Q: What does PBE give for orthorhombic Sr₂ZrRuO₆ (Pmna, #53)?
A: The density of states within about 0.4 eV of the Fermi level is 0.243 states/eV per atom.

Q: What does PBEsol give for orthorhombic TiSiGe (Pnma, #62)?
A: The density of states within about 0.4 eV of the Fermi level is 0.575 states/eV per atom.

Task: estimate the PBE+rVV10L result for orthorhombic RuMo₃Si₈ (Cmmm, #65) (on the lattice of RuCo3Si8).
Answer: density of states within about 0.4 eV of the Fermi level 0.554 states/eV per atom

Q: What does RPBE give for trigonal WCr₇N₈ (P3m1, #156)?
A: The density of states within about 0.4 eV of the Fermi level is 0.634 states/eV per atom.

Q: What does optB88-vdW give for orthorhombic TiTaAl₂ (Amm2, #38)?
A: The density of states within about 0.4 eV of the Fermi level is 0.643 states/eV per atom.

Task: estimate the rev-vdW-DF2 result for trigonal In₂Al₄N₅Sb (P3m1, #156).
Answer: density of states within about 0.4 eV of the Fermi level 0.114 states/eV per atom

Task: estimate the PBE+D3(BJ) result for V2WMoS8 (P-6m2).
Answer: density of states within about 0.4 eV of the Fermi level 0.294 states/eV per atom, spin polarisation near the Fermi level -19.49 % and largest spin moment on one atom 0.699 μB

Q: What does BLYP give for trigonal MoNbN₂ (P3m1, #156) (at 10 GPa)?
A: The density of states within about 0.4 eV of the Fermi level is 0.612 states/eV per atom.

Q: What does optB88-vdW give for orthorhombic Mo₃ReS₈ (Pmm2, #25) (-1% biaxial strain in the (010) plane)?
A: The density of states within about 0.4 eV of the Fermi level is 0.233 states/eV per atom.

Q: What does vdW-DF give for rhombohedral MoRu₁₁ (R32, #155) (+1% uniaxial strain along [1-100])?
A: The density of states within about 0.4 eV of the Fermi level is 0.926 states/eV per atom.

Task: estimate the PBEsol result for rhombohedral Lu₂Pt₈GaSb (R3m, #160) (at 20 GPa) (remark: doubtful: the average over energy may be far from the value at the Fermi level itself, and can even change the other way).
Answer: density of states within about 0.4 eV of the Fermi level 0.431 states/eV per atom

Task: estimate the r2SCAN result for tetragonal Mn₃IrC (P4̄m2, #115) (on the lattice of Mn3IrN).
Answer: density of states within about 0.4 eV of the Fermi level 0.501 states/eV per atom and largest spin moment on one atom 3.109 μB

Q: What does LDA give for trigonal Sn₄PtTe₁₀ (P3̄m1, #164) (at 8 GPa)?
A: The density of states within about 0.4 eV of the Fermi level is 0.488 states/eV per atom.

Task: estimate the LDA result for monoclinic CoNi₇SiGe₇ (Cm, #8) (+2.25% biaxial strain in the (100) plane) (remark: doubtful: the average over energy may be far from the value at the Fermi level itself, and can even change the other way).
Answer: density of states within about 0.4 eV of the Fermi level 0.364 states/eV per atom

Q: What does PBE give for monoclinic CoNiSi₄ (C2/m, #12) (remark: doubtful: the average over energy may be far from the value at the Fermi level itself, and can even change the other way)?
A: The density of states within about 0.4 eV of the Fermi level is 0.177 states/eV per atom.

Task: estimate the r2SCAN result for tetragonal TiVO₄ (I4₁md, #109).
Answer: density of states within about 0.4 eV of the Fermi level 0.251 states/eV per atom, spin polarisation near the Fermi level 99.70 % and largest spin moment on one atom 0.821 μB

Q: What does PBEsol give for trigonal NbTiAl₁₀ (P312, #149) (remark: doubtful)?
A: The density of states within about 0.4 eV of the Fermi level is 0.626 states/eV per atom.

Q: What does r²SCAN+D3(BJ) give for trigonal PtSeTe (P3m1, #156) (P3m1 order with 75% unlike pairs)?
A: The density of states within about 0.4 eV of the Fermi level is 0.306 states/eV per atom and the energy relative to the P-3m1 order with 50% unlike pairs is -6.856 meV/atom.

Q: What does r2SCAN give for RuCoPt2Si8 (P4mm)?
A: The density of states within about 0.4 eV of the Fermi level is 0.277 states/eV per atom.

Q: What does PBEsol give for rhombohedral Ta₂WCo₉ (R3m, #160) (-0.75% uniaxial strain along [0001])?
A: The density of states within about 0.4 eV of the Fermi level is 0.966 states/eV per atom, the energy relative to the unstrained cell is 0.949 meV/atom and the uniaxial stress, positive in tension is -3.472 GPa.

Q: What does revPBE give for monoclinic HfZrNbN₃ (P2₁/m, #11)?
A: The density of states within about 0.4 eV of the Fermi level is 0.337 states/eV per atom.

Q: What does PBE give for TiTaNbCo9 (Amm2) (-1% uniaxial strain along [100]) (remark: doubtful: the cells may be in different spin or electronic states, so their differences needn't come from the stated change)?
A: The density of states within about 0.4 eV of the Fermi level is 1.192 states/eV per atom, the largest spin moment on one atom is 0.000 μB, the energy relative to the unstrained cell is -5.485 meV/atom and the uniaxial stress, positive in tension is -1.832 GPa.

Task: estimate the PBE result for trigonal AgPd₆AuSn₄ (P3̄m1, #164) (at 1.5 GPa) (remark: doubtful).
Answer: density of states within about 0.4 eV of the Fermi level 0.371 states/eV per atom

Task: estimate the PBE result for orthorhombic TaFe (Cmmm, #65).
Answer: density of states within about 0.4 eV of the Fermi level 0.811 states/eV per atom and largest spin moment on one atom 1.828 μB

Q: What does PBE give for rhombohedral ZrTi₄V₂N₇ (R3m, #160) (+1% biaxial strain in the (0001) plane)?
A: The density of states within about 0.4 eV of the Fermi level is 0.554 states/eV per atom and the mean in-plane stress, positive in tension is 4.835 GPa.

Q: What does rSCAN give for Al4HfZrC5 (R3m) (+2.4% biaxial strain in the (0001) plane)?
A: The density of states within about 0.4 eV of the Fermi level is 0.141 states/eV per atom.

Q: What does PBE+U give for Ni₃O₄ spinel (+3% biaxial strain in the (001) plane)?
A: The density of states within about 0.4 eV of the Fermi level is 0.583 states/eV per atom, the energy relative to the unstrained cell is -19.38 meV/atom and the mean in-plane stress, positive in tension is 3.486 GPa.

Q: What does PBEsol give for orthorhombic BiNbAs₂I₂ (Imm2, #44) (remark: doubtful: the average over energy may be far from the value at the Fermi level itself, and can even change the other way)?
A: The density of states within about 0.4 eV of the Fermi level is 0.316 states/eV per atom.

Q: What does PBEsol give for hexagonal TaMnFe₄ (P6̄m2, #187) (remark: doubtful: the average over energy may be far from the value at the Fermi level itself, and can even change the other way)?
A: The density of states within about 0.4 eV of the Fermi level is 1.215 states/eV per atom.

Q: What does PBEsol give for orthorhombic Lu₂CoRu₅B₄ (Cmmm, #65) (-1% biaxial strain in the (010) plane)?
A: The density of states within about 0.4 eV of the Fermi level is 0.630 states/eV per atom, the energy relative to the unstrained cell is 3.198 meV/atom and the mean in-plane stress, positive in tension is -4.035 GPa.

Task: estimate the PBEsol result for trigonal HfTa₄NbC₆ (P3m1, #156) (-2.4% uniaxial strain along [11-20]).
Answer: density of states within about 0.4 eV of the Fermi level 0.296 states/eV per atom, energy relative to the unstrained cell 10.72 meV/atom and uniaxial stress, positive in tension -12.75 GPa

Q: What does revTPSS give for trigonal NbSiC₂ (P3m1, #156)?
A: The density of states within about 0.4 eV of the Fermi level is 0.272 states/eV per atom.